Computed values

Calculations on EtSH adsorbed on bare Ru(10-10) (coverage 1.09 per nm², intact) with vdW-DF2 (remark: the same calculation in r2SCAN+rVV10 missed its lab check; at best metastable, as a reacted form is lower in r2SCAN+rVV10) yield a binding energy to the surface (negative if bound) of -1.21 eV. With rev-vdW-DF2//r2SCAN+rVV10, we obtain for pyridine adsorbed on hydroxylated α-Al2O3(1-102), with 4.1 terminal OH and 4.1 bridging OH per nm² (adsorbed without dissociation, 0.82/nm²) (remark: not checked against measurements) a binding energy to the surface (negative if bound) of -1.44 eV.